Calculations on Ga2Al4O9 (space group C2/c, No. 15) (temperature: 300, carriers: holes, doping: 19) with AMSET in r2SCAN with spin-orbit coupling yield a mobility of holes at 300 K by AMSET of 19 cm²/(V s), a Seebeck coefficient with 10¹⁹ holes per cm³ at 300 K by AMSET of 407 μV/K and a peak power factor with holes at 300 K by AMSET of 21.3 μW/(cm K²).
Calculations on CsCuO2 (space group Cmcm, No. 63) with AMSET (r2SCAN's bands fitted to HSE06's, with spin-orbit coupling) yield a mobility of holes at 300 K by AMSET of 1 cm²/(V s), a Seebeck coefficient with 10¹⁹ holes per cm³ at 300 K by AMSET of 517 μV/K, a conductivity with 10¹⁹ holes per cm³ at 300 K by AMSET of 2 S/cm, a mobility of holes at 300 K by AMSET along the second-best axis of 1 cm²/(V s), a mobility with 10¹⁹ holes per cm³ at 300 K by AMSET of 2 cm²/(V s) and a rate at which polar phonons scatter holes in the pure crystal at 300 K of 582.5 per ps.